Simulation summary

r2SCAN predicts that a Cl interstitial defect (Cl_i) in Zn3Mo3N (space group Fd-3m) (remark: with one N atom pushed out of its site) has a lattice volume expansion due to a single chlorine interstitial of 21.6 Å^3.